Simulation summary

formula	symmetry	system	theory	remark	result
beta-gallium sesquioxide	-	Hf(Ga)–C(O) center, C1-symmetric configuration at the Ga (CN 6) and O (CN 4) positions, charge -1	PBEsol at r2SCAN's lattice	-	interatomic distance d_C–Ga from the defect C, averaged over 2 adjacent Ga atoms 1.888 Å
quartz (silicon(IV) oxide)	P3221	O(i)–O(i) center, ground-state configuration in each charge state	HSE06 hybrid DFT	the supercell may bias an open shell's anisotropy; depends on the cell's size; not checked against measurements	dE_f/dε for biaxial strain in the (001) plane, tension positive, q = 0 -165 meV/%; strain derivative of the defect formation energy for uniaxial stress along [100] (tensile strain positive), charge state 0, minimum over defect orientations -106 meV/%; highest slope of formation energy vs. tensile strain among defect orientations, uniaxial stress along [100], charge 0 -48 meV/%